Calculated properties

r²SCAN gives Sr$_{2}$MgGa$_{4}$Sn$_{3}$ (P$\bar{4}$m2, tetragonal) an interband ε2 (0.5 eV) of 53, an interband ε2 (0.75 eV) of 37, an interband ε2 (1 eV) of 28, an interband ε2 (1.25 eV) of 29, an interband ε2 (1.5 eV) of 27 and an interband ε2 (2 eV) of 23.

r2SCAN+U gives MgCrF$_{5}$ (P2$_{1}$/c, monoclinic) a calculated band gap of 3.14 eV.

r2SCAN+rVV10 gives Sr$_{2}$PrPaBi$_{4}$ (P2/m, monoclinic) an energy of formation of -0.93 eV/atom.

r²SCAN predicts that Sc$_{8}$CoZn$_{2}$ (C2/m, monoclinic) has a plasma frequency of 1.29 eV, a rms Fermi velocity of 1.52 ×10⁵ m/s, a resistivity times mean free path of 50.7 ×10⁻¹⁶ Ω m², a lowest plasma frequency of 0.96 eV, a highest plasma frequency of 1.51 eV and a resistivity times mean free path along best axis of 38.9 ×10⁻¹⁶ Ω m².